{"compound": "beta-tin", "system": "at 2 GPa", "method": "DFT-PBEsol", "density of states within about 0.2 eV of the Fermi level [states/eV per atom]": 0.452, "mean Fermi velocity [10⁵ m/s]": 13.17, "Drude plasma energy (mean over directions) [eV]": 9.356, "Drude plasma energy (in the basal plane) [eV]": 9.630, "Drude plasma energy (along c) [eV]": 8.781, "resistivity times mean free path, ρλ (mean over directions) [10⁻¹⁶ Ω m²]": 8.067}
{"compound": "ScInN2", "space_group": "I-42d", "method": "PBE0", "calculated smallest direct gap [eV]": 4.168}